DFT results

CuCaO2 (P4/mmm), Cd substituting for Cu (Cd_Cu), 1 in 8
functional: DFT-r2SCAN
DOS near EF (about ±0.4 eV): 0.157 states/eV per atom

Al3In4PAs6 (R3m), neutral Al on the As site (Al_As) (site 3 of 6), 42-atom cell
functional: DFT-PBEsol
remark: doubtful: it relaxed to a cell whose proportions differ from the given one's by over 8%
calculated E_gap (HOMO-LUMO): 0.000 eV